Simulation summary

According to vdW-DF-cx, Al1 N1 O1 Zn1 in Pmc2₁, no. 26 has an atomic volume of 11.2 Å³/atom.
At the DFT (PBEsol) level, Ca2 Ga1 O6 Pt1 in R-3, no. 148 (at 12 gigapascals) shows an atomic volume of 10.5 Å³/atom.